{"formula": "O at an interstitial site in the Σ9(114)[1-10] symmetric tilt grain boundary of bcc Mo", "case": "1 O/(0.21 nm² GB), tension ⊥ GB, T = 0 K, fixed lateral cell, 36-site bicrystal, min. width 4.5 Å, GB–GB distance 14 Å, ε vs. clean bicrystal length, tension > 0", "xc": "DFT (r2SCAN)", "axial stress at an applied strain of 12% [GPa]": 20.6}